BaPdZn2Si (I4mm); AM05; ΔEf: -0.40 eV/atom
Hg₂Sn₂Bi₃As (C2); rSCAN; density of states within about 0.4 eV of the Fermi energy: 0.149 states/eV per atom
LaPtGe3 (I4mm), +1.5% uniaxial strain along [001]; HSE06; calculated energy band gap: 0.00 eV
ordered LiMg₀.₅Cd₀.₅ (Fm3̄m); LAK; ΔEf: -0.16 eV/atom